SevenNet-l3i5 (machine-learned potential) predicts that Ni$_{2}$AuIn$_{3}$ (space group Cccm) has a ΔH$_{f}$ of -0.2 eV per atom.
WC gives ordered GaP$_{0.5}$Sb$_{0.5}$ (space group P-4m2) (P-4m2 ordered phase, 33% dissimilar pairs) (remark: doubtful: it includes the strain energy of another functional's geometry) a ΔH$_{f}$ of -0.2 eV per atom.
GGA-PBE predicts that BaO$_{2}$ (space group Cmmm) (remark: doubtful: it relaxed to a cell whose proportions differ from the given one's by over 8%) has a ΔH$_{f}$ of -1.8 eV per atom. When BaO2 (I4/mmm) is measured, the formation enthalpy is -629.7 kJ/mol (298 K).
GGA-PBEsol gives ordered AgCl$_{0.6}$I$_{0.4}$ (space group Immm) a ΔH$_{f}$ of -0.4 eV per atom.